With r2SCAN+rVV10, we obtain for the (010) face of Sc₇Co₂S₂ (scandium cobalt sulfide) (space group Imm2, No. 44) (6.8 Å thick layer) a surface energy of 2.17 J/m2. Calculations on a chromium-on-magnesium substitution in MgAl₂O₄ (magnesium aluminum oxide) (space group I4₁/amd, No. 141) (1 out of 4) with HLE17 yield a net spin moment of the cell of 4 μB and a largest spin moment on one atom of 3.787 μB. Calculations on the (100) surface of Y2IrGe (space group P21/m) (10.7 Å film) with HSE06 yield a calculated band gap of 0.00 eV. With PBEsol+DMFT, we obtain for an indium-on-vanadium substitution in B2 RuV (space group Pm-3m, No. 221) (12.5% In doping) a largest lasting moment of a d shell in the paramagnet of 0.560 μB and a largest instantaneous moment of a d shell of 1.930 μB. With HSE06, we obtain for a neutral vacancy on the selenium sublattice (site 1 of 4) in Cd₇MgSe₄Te₄ (space group P3m1, No. 156) (48 atoms/cell) a calculated widest gap near the Fermi level of 1.117 eV and a calculated gap between filled and empty levels of 1.117 eV. Calculations on the (100) face of ZrTaAg intermetallic (space group P4/nmm, No. 129) (5.1 Å thick layer) with PET-OMat-S (machine-learned potential) yield a surface energy of 1.72 J/m2. With HSE06, we obtain for stillwellite-type PbBPO₅ a calculated widest gap near the Fermi level of 6.060 eV and a calculated gap between filled and empty levels of 6.060 eV. With r2SCAN+rVV10, we obtain for Sc₄CoZnGa₂ intermetallic (space group R-3m, No. 166) a density of states within about 0.4 eV of the Fermi level of 0.445 states/eV per atom, a spin polarisation near the Fermi level of 1.65 % and a largest spin moment on one atom of 1.664 μB. Calculations on GaHf₄AsN₂ (space group P-6m2, No. 187) with r2SCAN+SOC yield a density of states within about 0.2 eV of the Fermi level of 0.304 states/eV per atom. Calculations on Mg₂WPd₉ intermetallic (space group P4/mmm, No. 123) with MACE-MPA-0 (machine-learned potential) yield a volume of 15.6 Å³/atom. With SOGGA, we obtain for a neutral vacancy on the phosphorus sublattice (site 2 of 2) in Al₃N₂P (space group Cm, No. 8) (36 atoms/cell) a calculated gap between filled and empty levels of 0.062 eV. With r2SCAN+D3(BJ), we obtain for a tantalum-on-zirconium substitution in ZrBr₂I₂ (space group P-1, No. 2) (1 out of 6) a net spin moment of the cell of 1 μB and a largest spin moment on one atom of 0.637 μB.